DFT results

When RuCo2Ag [P3m1] (under 3 GPa pressure) is calculated with OFR2, the DOS near EF (about ±0.2 eV) is 0.869 states/eV per atom, the Fermi velocity averaged over the Fermi surface is 3.278 10⁵ m/s, the spin polarisation in the vicinity of the Fermi level is -9.72 % and the largest single-site spin moment (m_max) is 1.746 Bohr magnetons.